Calculated properties

formula, symmetry, functional, remark, resistivity from phonons at 300 K (in the basal plane) [μΩ cm], resistivity from phonons at 300 K (along c) [μΩ cm], electron-phonon coupling constant λ, electrons' mean free path at 300 K [nm], measured
Al₉LaSc₂, No. 166, r2SCAN meta-GGA, -, 27.98, 38.47, 0.378, 6.267, -
Mg3VRh4, R-3m, r2SCAN meta-GGA, -, 16.00, 21.94, 0.215, 9.311, -
Ba₂In₂Sr, No. 164, DFT (PBEsol), doubtful, 103.0, 116.3, 0.346, 3.913, -
ThCr2Si2-type LaCo2Si2, I4/mmm, r2SCAN meta-GGA, -, 27.59, 11.62, 0.252, 8.342, -
RuY₂Zn, No. 123, r2SCAN meta-GGA, -, 21.06, 19.02, 0.487, 6.224, -
HfPdSc₂, No. 123, r2SCAN meta-GGA, -, 47.08, 127.4, 1.285, 2.536, -
WC-type niobium(III) nitride, -, DFT (PBEsol), doubtful, 27.70, 38.75, 0.101, 20.20, "NbN (fcc, Fm-3m): resistivity = 78 μΩ cm; NbN (phase not stated): resistivity = 78 μΩ cm, electron–phonon coupling constant = 0.95 (femtosecond pump-probe reflectivity)"
ScPd5S, P4/mmm, r2SCAN meta-GGA, -, 66.69, 45.14, 0.398, 4.460, -